Simulation summary

AgIn3As2Te2 (P-4m2, No. 115) by Boltzmann equation in the hybrid HSE06 -> fraction of the lattice thermal conductivity due to wave-like tunneling at room temperature with the HSE06 hybrid functional 2.42 %, HSE06 average phonon linewidth-to-frequency ratio at room temperature 2.4 %
BiFe(BO3)2 (R-3) by r2SCAN+U -> ΔE_f -2.13 eV per atom
CeMg2Si2-type BaPd2As2 by r2SCAN+rVV10, from the Fermi surface -> mean intraband plasma frequency 4.21 eV
Ti5Ga3O (P63/mcm, No. 193), gap: HSE06 by PBEsol, with independent particles -> film thickness required to reach an optical density of 3 at 193 nm 45 nm, film n at 193 nm 1.78, extinction coefficient k of the film at 193 nm 2.37
Nb4NiSi (110) surface (P4/mcc, No. 124), spin-restricted by r2SCAN meta-GGA -> surface energy per unit area 2.73 J/m²
NaCl-type LaSe by r2SCAN+rVV10 -> calculated density 6.43 g cm⁻³, formation energy ΔE_cp relative to the most competing phases -126 meV/atom, atomization energy per atom 5.72 eV per atom, N(E_F) 0.62 per eV per atom [experimental value: cohesive energy 1062 kJ/mol (extrapolated to 0 K from high temperature, Knudsen effusion mass spectrometry)]
Au3Tl2Te2 (I213, No. 199) by r2SCAN+rVV10 -> ΔE_f -0.15 eV per atom
AgInSnSe4 (I-4, No. 82) by AMSET without the carriers' screening of phonons (r2SCAN's bands fitted to HSE06's, with spin-orbit coupling) -> electron mobility at 900 K (AMSET) 84 cm2/V·s, peak n-type thermoelectric power factor S²σ at 900 K from AMSET 5.7 μW/(cm K²), AMSET thermopower at n = 10¹⁹ cm⁻³ and T = 900 K -215 μV/K, peak n-type ZT at 900 K with an assumed lattice thermal conductivity 0.40, AMSET electron mobility along the second-best axis at 900 K 91 cm2/V·s, polar optical phonon scattering rate of electrons in the pure crystal at 900 K 104.0 per ps
RbTlTe (Pnma), gap: G0W0, wavelength: 365, period: 100, width: 30, height: 150 by Meep, on r2SCAN+U with the gap of G0W0 from r2SCAN -> wire-grid polarisation extinction ratio for 365 nm light 17.1 dB, wire-grid transmittance T at λ = 365 nm 73 %
Cs3VF8 (P63mc) by r2SCAN+U, of the electrons alone, at long wavelengths -> birefringence 0.187, refractive index (RI) 1.613
gamma-In2Se3 by r2SCAN+rVV10 -> lattice thermal conductivity along the a axis at room temperature from the Boltzmann transport equation with r2SCAN 1.28 W m⁻¹ K⁻¹, κ_L along b at room temperature (r2SCAN, phonon BTE) 1.28 W m⁻¹ K⁻¹, c-axis κ_lat at room temperature from first-principles Boltzmann transport (r²SCAN) 1.26 W m⁻¹ K⁻¹, mean free path above which phonons carry half of the heat at room temperature (Boltzmann transport, r²SCAN) 65.7 nm, average LTC at room temperature excluding isotope scattering, from r2SCAN Boltzmann transport calculations 1.29 W m⁻¹ K⁻¹, four-phonon contribution to the total scattering rate of heat-carrying phonons at room temperature (BTE, r2SCAN) 8.6 % [experimental value: In2Se3 (α): thermal conductivity 1.05 W/(m K) (300 K); In2Se3 (β, R-3m): thermal conductivity 60 W/(m K) (in the basal plane, 35 nm thick layer, micro-Raman with FEA)]
Ca2Ta2O7 (C2/m, No. 12) by r2SCAN meta-GGA -> net magnetic moment μ 0.00 μB per atom
PdSi64 (P-43m, No. 215) by Boltzmann equation in r2SCAN -> anisotropy factor κ_lat(max)/κ_lat(min) at room temperature from the BTE with the r2SCAN meta-GGA 1.00, minimum principal component of κ_ph(300 K) from the BTE at the r²SCAN level 7.67 W m⁻¹ K⁻¹, r2SCAN average phonon linewidth-to-frequency ratio at room temperature 1.8 %, isotropic average of the lattice thermal conductivity tensor at room temperature (Boltzmann transport, r2SCAN meta-GGA) 7.67 W m⁻¹ K⁻¹
Au3Si (R-3m, No. 166), spin-restricted by r2SCAN meta-GGA -> volume 22.2 Å^3/atom
Li2PtGa (F-43m, No. 216) by r2SCAN meta-GGA -> calculated density 8.51 g cm⁻³, formation energy ΔE_cp relative to the most competing phases -46 meV/atom, atomization energy per atom 3.61 eV per atom, N(E_F) 0.33 per eV per atom
SrIr2In2 (I4/mmm, No. 139) by r2SCAN+rVV10, with independent particles -> extinction coefficient k of the film at 193 nm 1.48, film n at 193 nm 1.58
LiSn3Se4 (I4/mmm, No. 139) by r2SCAN+rVV10 -> bulk modulus K 56 GPa
ZnInAsS (R3m, No. 160) by HSE06 hybrid DFT -> calculated band gap 0.90 eV
K2GeAs2 (Ibam, No. 72) by r2SCAN with the gap of HSE06, with independent particles -> largest principal refractive index at 1310 nm 2.86
Ti3SnO8 (Cmmm, No. 65) by HSE06 hybrid DFT -> calculated band gap 3.36 eV
W4Mo3 (I4/mmm) by r2SCAN meta-GGA -> ΔE_f 0.00 eV per atom
CaPdZn (201) surface (Pnma, No. 62) by r2SCAN meta-GGA -> surface energy per unit area 0.96 J/m²
PtIrTe3 (R-3m) by r2SCAN+rVV10, harmonic -> one-dimensional root-mean-square displacement of tellurium at 298 K from dispersion-corrected r2SCAN 0.0789 Å
SrZnGe2 (Cmcm) by r2SCAN meta-GGA -> ΔE_f -0.46 eV per atom